RPBE run on Co diffusion along the Σ19 (331)[1-10] symmetric tilt grain boundary in fcc Cu (remark: the same calculation in r2SCAN missed its lab check) finished: ΔE_sub of Co relative to the most stable Co state there = 0.00 eV, E(Co_Cu + V_Cu pair) − E(most stable Co state there) = 0.73 eV, E(Co interstitial or interstitialcy) − E(most stable Co state there) = 0.71 eV